First-principles data

Formula; Case; Method; Remark; Gibbs free energy barrier at 25 °C (largest rise from the reactants or any preceding minimum) [kJ/mol]; log10 of the per-bond transition state theory rate in s⁻¹ at 25 °C in 1 M etchant; log10 of the bimolecular Eyring rate constant per bond (L mol⁻¹ s⁻¹, 25 °C, dilute limit)
the aqueous cleavage of the Ge-H bond of GeH(SiH3)(OH)-H (a cluster model of SiGe) by HF; 3 further explicit waters, etchant at 1 mol/L, associative path; ωB97M-V/SMD//B3LYP-D4; "this method missed its lab check; ωB97M-V's barriers for Ge and SiGe are far above those from measured etch rates"; 128.1; -9.7; -9.7